amorphous 5:1:3 indium-gallium-zinc oxide, O atom (neighbours Zn at 1.94 Å (which has 4 O), In at 2.16 Å (6 O), In at 2.17 Å (6 O), In at 2.23 Å (6 O)), undefected host, quenched structure no. 4 by r2SCAN meta-GGA (remark: not checked against measurements; a learned potential made the glass) → initial-state O 1s binding-energy shift (relative to its element's mean in the defect-free film) 0.11 eV
amorphous In-Ga oxide (In:Ga = 1:1), O atom (neighbours Ga at 1.84 Å (which has 4 O), Ga at 1.92 Å (4 O), In at 2.09 Å (5 O); 2.4 Å from the defect) at an O vacancy (charge +2; the missing O was bonded to 2 In and 1 Ga; nearest metals In at 2.2 Å, In at 2.2 Å, Ga at 2.3 Å, Ga at 3.5 Å and Ga at 3.5 Å) by r2SCAN meta-GGA (remark: not checked against measurements; a learned potential made the glass; without the cell's charged background, about 0.2 eV higher per unit of positive charge; with the core hole its sign may differ) → initial-state O 1s binding-energy shift (relative to its element's mean in the defect-free film) 0.98 eV, initial-state O 1s binding-energy shift (relative to the same atom without the defect) 1.07 eV
amorphous InGaZnO4 of low density (5.53 g/cm³), O atom (bonded to 3 In; 3.19 Å from the defect) at an O vacancy holding two H (charge 0; as two H on metals; the missing O was bonded to 2 In and 2 Zn; nearest metals In at 2.0 Å, Zn at 2.2 Å, In at 2.3 Å, Zn at 2.5 Å and Zn at 3.5 Å) by r2SCAN meta-GGA (remark: not checked against measurements; a learned potential made the glass; with the core hole its sign may differ) → initial-state O 1s binding-energy shift (relative to its element's mean in the defect-free film) -0.57 eV, initial-state O 1s binding-energy shift (relative to the same atom without the defect) 0.04 eV
a-Ga-Zn-O (cation ratio Ga:Zn = 1:1), O atom (bonded to 2 Ga and 1 Zn; 3.38 Å from the defect) at interstitial H (charge +1; as a hydroxyl; nearest metals Ga at 2.4 Å, Ga at 2.5 Å, Ga at 2.5 Å, Zn at 2.6 Å and Zn at 2.7 Å) by r2SCAN meta-GGA (remark: not checked against measurements; a learned potential made the glass; without the cell's charged background, about 0.2 eV higher per unit of positive charge; with the core hole its sign may differ) → initial-state O 1s binding-energy shift (relative to its element's mean in the defect-free film) 0.03 eV, initial-state O 1s binding-energy shift (relative to the same atom without the defect) 0.20 eV
amorphous 1:3:2 indium-gallium-zinc oxide, O atom (bonded to 1 In and 2 Ga; 3.04 Å from the defect) at an O vacancy holding one H (charge +1; as H on metal; the missing O was bonded to 3 Ga and 1 Zn; nearest metals Ga at 1.8 Å, Ga at 2.2 Å, Ga at 2.3 Å, Zn at 2.3 Å and Ga at 2.9 Å) by r2SCAN meta-GGA (remark: not checked against measurements; a learned potential made the glass; without the cell's charged background, about 0.2 eV higher per unit of positive charge; with the core hole its sign may differ) → initial-state O 1s binding-energy shift (relative to its element's mean in the defect-free film) 0.09 eV, initial-state O 1s binding-energy shift (relative to the same atom without the defect) 0.10 eV
amorphous 2:2:1 indium-gallium-zinc oxide, O atom (bonded to 3 In and 1 Ga; 3.41 Å from the defect) at interstitial H (charge -1; as H on metal; nearest metals In at 1.9 Å, In at 1.9 Å, Zn at 3.0 Å, Ga at 3.3 Å and In at 3.4 Å) by r2SCAN meta-GGA (remark: not checked against measurements; a learned potential made the glass; usually not the lowest form at this charge; without the cell's charged background, about 0.2 eV higher per unit of positive charge; with the core hole its sign may differ) → initial-state O 1s binding-energy shift (relative to its element's mean in the defect-free film) -0.17 eV, initial-state O 1s binding-energy shift (relative to the same atom without the defect) 0.04 eV
amorphous In-Ga oxide (In:Ga = 2:1), O atom (bonded to 3 In and 1 Ga; 3.03 Å from the defect) at interstitial H (charge +1; as a hydroxyl; nearest metals Ga at 2.5 Å, Ga at 2.6 Å, Ga at 2.6 Å, In at 2.8 Å and In at 2.9 Å) by r2SCAN meta-GGA (remark: not checked against measurements; a learned potential made the glass; without the cell's charged background, about 0.2 eV higher per unit of positive charge; with the core hole its sign may differ) → initial-state O 1s binding-energy shift (relative to its element's mean in the defect-free film) -0.14 eV, initial-state O 1s binding-energy shift (relative to the same atom without the defect) 0.10 eV
a-In-Zn-O (cation ratio In:Zn = 1:1), O atom (bonded to 2 In and 2 Zn; 3.33 Å from the defect) at an O vacancy (charge 0; the missing O was bonded to 2 In and 1 Zn; nearest metals In at 1.7 Å, Zn at 1.7 Å, In at 1.8 Å, Zn at 3.4 Å and Zn at 3.5 Å) by r2SCAN meta-GGA (remark: not checked against measurements; a learned potential made the glass; with the core hole its sign may differ) → initial-state O 1s binding-energy shift (relative to its element's mean in the defect-free film) 0.14 eV, initial-state O 1s binding-energy shift (relative to the same atom without the defect) 0.07 eV
amorphous 1:4:1 indium-gallium-zinc oxide, O atom (bonded to 1 In and 2 Ga; 2.71 Å from the defect) at interstitial H (charge -1; as H on metal; nearest metals Ga at 1.6 Å, Zn at 2.5 Å, Ga at 2.7 Å, In at 2.9 Å and In at 3.3 Å) by r2SCAN meta-GGA (remark: not checked against measurements; a learned potential made the glass; usually not the lowest form at this charge; without the cell's charged background, about 0.2 eV higher per unit of positive charge; with the core hole its sign may differ) → initial-state O 1s binding-energy shift (relative to its element's mean in the defect-free film) -0.32 eV, initial-state O 1s binding-energy shift (relative to the same atom without the defect) -0.48 eV
amorphous In-Ga-Zn oxide (In:Ga:Zn = 3:1:2), O atom (bonded to 2 In and 2 Zn; 2.71 Å from the defect) at an O vacancy holding one H (charge +1; as H on metal; the missing O was bonded to 2 In, 1 Ga and 1 Zn; nearest metals Zn at 1.8 Å, In at 2.0 Å, In at 2.1 Å, Ga at 2.8 Å and Ga at 3.5 Å) by r2SCAN meta-GGA (remark: not checked against measurements; a learned potential made the glass; without the cell's charged background, about 0.2 eV higher per unit of positive charge; with the core hole its sign may differ) → initial-state O 1s binding-energy shift (relative to its element's mean in the defect-free film) -0.18 eV, initial-state O 1s binding-energy shift (relative to the same atom without the defect) -0.06 eV
amorphous 1:1:4 indium-gallium-zinc oxide, O atom (bonded to 1 In, 1 Ga and 1 Zn; 2.60 Å from the defect) at an O vacancy (charge 0; the missing O was bonded to 1 In, 1 Ga and 1 Zn; nearest metals Ga at 1.4 Å, In at 1.8 Å, Zn at 2.5 Å, In at 3.5 Å and In at 3.5 Å) by r2SCAN meta-GGA (remark: not checked against measurements; a learned potential made the glass; with the core hole its sign may differ) → initial-state O 1s binding-energy shift (relative to its element's mean in the defect-free film) -0.46 eV, initial-state O 1s binding-energy shift (relative to the same atom without the defect) 0.20 eV
amorphous In-Ga-Zn oxide (In:Ga:Zn = 3:1:1), O atom (bonded to 4 In; 3.11 Å from the defect) at an O vacancy holding one H (charge +1; as H on metal; the missing O was bonded to 1 In and 3 Zn; nearest metals In at 2.0 Å, Zn at 2.1 Å, Zn at 2.2 Å, Zn at 2.7 Å and Zn at 3.2 Å) by r2SCAN meta-GGA (remark: not checked against measurements; a learned potential made the glass; without the cell's charged background, about 0.2 eV higher per unit of positive charge; with the core hole its sign may differ) → initial-state O 1s binding-energy shift (relative to its element's mean in the defect-free film) 0.18 eV, initial-state O 1s binding-energy shift (relative to the same atom without the defect) 0.01 eV
amorphous In-Ga-Zn oxide (In:Ga:Zn = 4:2:3), O atom (bonded to 2 In, 1 Ga and 1 Zn; 3.88 Å from the defect) at an O vacancy holding one H (charge -1; as H on metal; the missing O was bonded to 3 In; nearest metals In at 1.4 Å, In at 2.1 Å, In at 2.3 Å, Zn at 2.9 Å and Zn at 3.3 Å) by r2SCAN meta-GGA (remark: not checked against measurements; a learned potential made the glass; it may ionize in a larger cell; metals trap two of the electrons, and in HSE06 such forms are almost never as stable as charge +1; without the cell's charged background, about 0.2 eV higher per unit of positive charge; with the core hole its sign may differ) → initial-state O 1s binding-energy shift (relative to its element's mean in the defect-free film) 0.09 eV, initial-state O 1s binding-energy shift (relative to the same atom without the defect) -0.12 eV
amorphous In2O3 (a-In2O3), O atom (bonded to 4 In; 3.10 Å from the defect) at interstitial H (charge -1; as a hydroxyl; nearest metals In at 2.6 Å, In at 2.7 Å, In at 3.0 Å, In at 3.1 Å and In at 3.2 Å) by r2SCAN meta-GGA (remark: not checked against measurements; a learned potential made the glass; it may ionize in a larger cell; metals trap two of the electrons, and in HSE06 such forms are almost never as stable as charge +1; includes a lasting rearrangement of the glass; without the cell's charged background, about 0.2 eV higher per unit of positive charge; with the core hole its sign may differ) → initial-state O 1s binding-energy shift (relative to its element's mean in the defect-free film) -0.06 eV, initial-state O 1s binding-energy shift (relative to the same atom without the defect) 0.04 eV
amorphous 2:1:1 indium-gallium-zinc oxide, O atom (bonded to 2 Ga and 1 Zn; to 1 In, 2 Ga and 1 Zn without the defect; 3.77 Å from the defect) at interstitial H (charge +1; as a hydroxyl; nearest metals Ga at 2.3 Å, In at 2.4 Å, Ga at 2.5 Å, Ga at 2.8 Å and In at 3.0 Å) by r2SCAN meta-GGA (remark: not checked against measurements; a learned potential made the glass; without the cell's charged background, about 0.2 eV higher per unit of positive charge; with the core hole its sign may differ) → initial-state O 1s binding-energy shift (relative to its element's mean in the defect-free film) 0.74 eV, initial-state O 1s binding-energy shift (relative to the same atom without the defect) 0.13 eV
amorphous 2:3:1 indium-gallium-zinc oxide, O atom (bonded to 1 In and 2 Ga; 2.20 Å from the defect) at an O vacancy holding one H (charge +1; as H on metal; the missing O was bonded to 1 In, 2 Ga and 1 Zn; nearest metals Ga at 2.0 Å, Ga at 2.2 Å, Zn at 2.2 Å, In at 2.6 Å and Ga at 2.9 Å) by r2SCAN meta-GGA (remark: not checked against measurements; a learned potential made the glass; includes a lasting rearrangement of the glass; without the cell's charged background, about 0.2 eV higher per unit of positive charge; with the core hole its sign may differ) → initial-state O 1s binding-energy shift (relative to its element's mean in the defect-free film) 0.30 eV, initial-state O 1s binding-energy shift (relative to the same atom without the defect) 0.76 eV
amorphous 5:1:6 indium-gallium-zinc oxide, O atom (bonded to 2 In and 1 Zn; 3.22 Å from the defect) at interstitial H (charge -1; as H on metal; nearest metals In at 1.8 Å, Zn at 2.2 Å, Zn at 2.5 Å, Zn at 3.2 Å and In at 3.3 Å) by r2SCAN meta-GGA (remark: not checked against measurements; a learned potential made the glass; usually not the lowest form at this charge; without the cell's charged background, about 0.2 eV higher per unit of positive charge; with the core hole its sign may differ) → initial-state O 1s binding-energy shift (relative to its element's mean in the defect-free film) -0.15 eV, initial-state O 1s binding-energy shift (relative to the same atom without the defect) 0.05 eV
amorphous 4:1:1 indium-gallium-zinc oxide, O atom (bonded to 3 In and 1 Zn; 2.62 Å from the defect) at an O vacancy holding one H (charge -1; as H on metal; the missing O was bonded to 3 In and 1 Zn; nearest metals Zn at 1.6 Å, In at 2.1 Å, In at 2.2 Å, In at 3.6 Å and In at 3.7 Å) by r2SCAN meta-GGA (remark: not checked against measurements; a learned potential made the glass; it may ionize in a larger cell; metals trap two of the electrons, and in HSE06 such forms are almost never as stable as charge +1; includes a lasting rearrangement of the glass; without the cell's charged background, about 0.2 eV higher per unit of positive charge; with the core hole its sign may differ) → initial-state O 1s binding-energy shift (relative to its element's mean in the defect-free film) 0.21 eV, initial-state O 1s binding-energy shift (relative to the same atom without the defect) 0.37 eV
amorphous In-Zn oxide (In:Zn = 5:1), O atom (bonded to 3 In and 1 Zn; 3.20 Å from the defect) at an O vacancy holding one H (charge +1; as H on metal; the missing O was bonded to 4 In; nearest metals In at 2.0 Å, In at 2.2 Å, In at 2.8 Å, In at 3.0 Å and In at 3.6 Å) by r2SCAN meta-GGA (remark: not checked against measurements; a learned potential made the glass; without the cell's charged background, about 0.2 eV higher per unit of positive charge; with the core hole its sign may differ) → initial-state O 1s binding-energy shift (relative to its element's mean in the defect-free film) 0.12 eV, initial-state O 1s binding-energy shift (relative to the same atom without the defect) -0.05 eV
amorphous In-Zn oxide (In:Zn = 1:5), O atom (bonded to 1 In and 3 Zn; 3.44 Å from the defect) at an O vacancy (charge 0; the missing O was bonded to 1 In and 4 Zn; nearest metals Zn at 1.7 Å, Zn at 1.7 Å, In at 2.3 Å, Zn at 2.3 Å and Zn at 2.4 Å) by r2SCAN meta-GGA (remark: not checked against measurements; a learned potential made the glass; it may ionize in a larger cell; with the core hole its sign may differ) → initial-state O 1s binding-energy shift (relative to its element's mean in the defect-free film) 0.33 eV, initial-state O 1s binding-energy shift (relative to the same atom without the defect) -0.25 eV
amorphous 2:1:3 indium-gallium-zinc oxide, O atom (bonded to 4 In; 2.52 Å from the defect) at an O vacancy (charge 0; the missing O was bonded to 2 In, 1 Ga and 1 Zn; nearest metals Ga at 1.7 Å, In at 2.1 Å, In at 2.4 Å, Zn at 2.7 Å and Zn at 2.9 Å) by r2SCAN meta-GGA (remark: not checked against measurements; a learned potential made the glass; it may ionize in a larger cell; with the core hole its sign may differ) → initial-state O 1s binding-energy shift (relative to its element's mean in the defect-free film) -0.15 eV, initial-state O 1s binding-energy shift (relative to the same atom without the defect) 0.33 eV
amorphous 1:1:2 indium-gallium-zinc oxide, O atom (bonded to 2 In and 2 Zn; 3.19 Å from the defect) at an O vacancy holding one H (charge +1; as H on metal; the missing O was bonded to 1 In, 1 Ga and 2 Zn; nearest metals In at 2.0 Å, Zn at 2.3 Å, Zn at 2.4 Å, Ga at 2.7 Å and Zn at 3.5 Å) by r2SCAN meta-GGA (remark: not checked against measurements; a learned potential made the glass; includes a lasting rearrangement of the glass; without the cell's charged background, about 0.2 eV higher per unit of positive charge; with the core hole its sign may differ) → initial-state O 1s binding-energy shift (relative to its element's mean in the defect-free film) 0.45 eV, initial-state O 1s binding-energy shift (relative to the same atom without the defect) 0.00 eV
a-Ga-Zn-O (cation ratio Ga:Zn = 1:2), O atom (bonded to 1 Ga and 2 Zn; 3.89 Å from the defect) at an O vacancy holding one H (charge +1; as H on metal; the missing O was bonded to 2 Ga and 1 Zn; nearest metals Ga at 1.7 Å, Zn at 2.9 Å, Ga at 3.0 Å, Zn at 3.4 Å and Zn at 3.4 Å) by r2SCAN meta-GGA (remark: not checked against measurements; a learned potential made the glass; without the cell's charged background, about 0.2 eV higher per unit of positive charge; with the core hole its sign may differ) → initial-state O 1s binding-energy shift (relative to its element's mean in the defect-free film) -0.07 eV, initial-state O 1s binding-energy shift (relative to the same atom without the defect) -0.07 eV
amorphous 1:3:6 indium-gallium-zinc oxide, O atom (bonded to 1 Ga and 2 Zn; 2.88 Å from the defect) at interstitial H (charge +1; as a hydroxyl; nearest metals Ga at 2.4 Å, Zn at 2.4 Å, Zn at 2.6 Å, Ga at 3.2 Å and Zn at 3.4 Å) by r2SCAN meta-GGA (remark: not checked against measurements; a learned potential made the glass; without the cell's charged background, about 0.2 eV higher per unit of positive charge; with the core hole its sign may differ) → initial-state O 1s binding-energy shift (relative to its element's mean in the defect-free film) -0.01 eV, initial-state O 1s binding-energy shift (relative to the same atom without the defect) -0.06 eV